We ran r²SCAN on a neutral Ir vacancy defect (v_Ir) in A15 IrNb3 (32-atom cell, Ir-rich) and found that its defect formation energy is 5.6 eV. When the neutral Li interstitial (Li_i) in ordered AlSe0.875S0.125 (Cm, No. 8) (32-atom cell, from the pure elements) is calculated with PBE+D3(BJ), the defect formation energy is -0.4 eV.